Computed values

| Crystal | Space group | System | Method | Remark | Solute–vacancy binding enthalpy at 0 K (positive when the pair is bound) [eV] |
|---|---|---|---|---|---|
| N$_{3}$Nb$_{4}$ | I4/mmm, tetragonal | magnesium diffusion via vacancies, substituting for Nb, as a complex with a vacant Nb site | PBEsol on r2SCAN geometries | not checked against measurements | 0.07 |
| CTi | Fm$\bar{3}$m, cubic | gallium diffusion via vacancies, substituting for C, as a complex with a vacant C site | PBEsol on r2SCAN geometries | not checked against measurements | 0.08 |
| CHf | Fm$\bar{3}$m, cubic | ruthenium diffusion via vacancies, substituting for C, as a complex with a vacant C site | r2SCAN | not checked against measurements | 0.55 |
| Ru2Al3 | I4/mmm | W migration by the vacancy mechanism, on Al's site, paired with a vacancy of Al | RPBE on r2SCAN geometries | not checked against measurements | 0.21 |
| C$_{2}$SiTi$_{3}$ | P6$_{3}$/mmc, hexagonal | lithium diffusion via vacancies, substituting for Si, as a complex with a vacant Si site | optB86b-vdW on r2SCAN geometries | not checked against measurements | -0.04 |
| NNb | P$\bar{6}$m2, hexagonal | iridium diffusion via vacancies, substituting for N, as a complex with a vacant N site | r2SCAN | not checked against measurements | 1.15 |
| Al$_{2}$Cu | I4/mcm, tetragonal | potassium diffusion via vacancies, substituting for Al, as a complex with a vacant Al site | PBEsol on r2SCAN geometries | not checked against measurements | 1.46 |
| Ti2CN | I41/amd | Sb migration by the vacancy mechanism, an ordered alloy, on Ti's site, paired with a vacancy of Ti | optB86b-vdW on r2SCAN geometries | not checked against measurements | 0.43 |
| N$_{2}$TaTi | I4$_{1}$/amd, tetragonal | tin diffusion via vacancies, ordered alloy, substitutional on the N site, paired with a N vacancy | RPBE on r2SCAN geometries | not checked against measurements | 0.73 |
| AlRh | Pm$\bar{3}$m, cubic | silver diffusion via vacancies, substituting for Rh, as a complex with a vacant Rh site | RPBE on r2SCAN geometries | not checked against measurements | 0.15 |
| IrSi | Pnma, orthorhombic | beryllium diffusion via vacancies, Si-site species + V_Si pair, cell setting with b < a < c | PBEsol on r2SCAN geometries | not checked against measurements | 0.02 |
| NiSi | Pnma, orthorhombic | cadmium diffusion via vacancies, Si-site species + V_Si pair, cell setting with b < a < c | RPBE on r2SCAN geometries | not checked against measurements | 0.05 |